Y4N3S in R-3m, #166 / r2SCAN / stiffness coefficient c11: 276 GPa / stiffness coefficient c12: 77.0 GPa / stiffness coefficient c13: 76.8 GPa / stiffness coefficient c33: 268 GPa / stiffness coefficient c44: 107 GPa / stiffness coefficient c14: -7.7 GPa
Nd3Pt2 in R-3, #148 / r2SCAN / stiffness coefficient c15: -0.4 GPa